Simulation summary

| Formula | Space group | Functional | Result |
|---|---|---|---|
| BaLa₃Y₂ScHfO₁₂(-112) | P1 | r2SCAN | surface energy 1.21 J/m² |
| GaAlTeS | P63mc | r²SCAN+rVV10 | magnetic moment 0.00 μB per atom |
| SrScRhS₄ | P2₁/c | r2SCAN | magnetic moment 0.00 μB per atom |
| Sc2(SeO3)3 | P63/m | r²SCAN+rVV10 | magnetic moment 0.00 μB per atom |